Crystal	Space group	Case	Theory	Remark	Result	experiment
rhombohedral Mg2AsBiO6	No. 146	using the Mg2ScBiO6 cell parameters	DFT-HSE06	-	calculated smallest direct gap 3.923 eV; hole mass (harmonic mean over directions) 2.191 m_e	-
hexagonal Sr6Ca6SnSi5	No. 174	-	DFT-r2SCAN	doubtful: the gap is so narrow that the bands may be crossed or inverted	calculated smallest direct gap 0.053 eV	-
monoclinic LiAs3O8	No. 12	+3% biaxial strain parallel to (001), zero out-of-plane strain	SCAN	-	calculated smallest direct gap 1.456 eV	-
C18H16N2O4	P-1	at 3 GPa	r²SCAN+D3(BJ)-ATM	-	calculated smallest direct gap 2.668 eV	-
orthorhombic CaMgTi4O10	No. 38	-	DFT-HSE06	-	calculated smallest direct gap 4.699 eV; hole mass (harmonic mean over directions) 2.110 m_e	-
orthorhombic copper zinc silicon selenide	-	under 2 GPa pressure	DFT-HSE06	-	calculated smallest direct gap 1.822 eV; median energy of the optical transitions 6.178 eV	Cu2ZnSiSe4 (wurtz-stannite, Pmn21) at ambient pressure: smallest direct gap = 2.35 eV (300 K)
orthorhombic AuAsS	No. 29	+3% biaxial strain parallel to (001), zero out-of-plane strain	HSE06+D3	-	calculated smallest direct gap 1.384 eV; mean in-plane stress, positive in tension 3.016 GPa	-
Ti3Ni3Ge2Si	Imm2	on the lattice of Ti3Pt3Ge2Si	r²SCAN+rVV10	-	calculated smallest direct gap 0.760 eV	-